Q: What does r2SCAN shifted to the HSE06 gap give for monoclinic SiP2O7?
A: The refractive index in the long-wavelength limit is 1.59, the high-frequency dielectric constant is 2.54, the n(589 nm) is 1.60, the Δn (long-wavelength limit) is 0.014, the optical birefringence at 589 nm is 0.014 and the Abbe value is 96.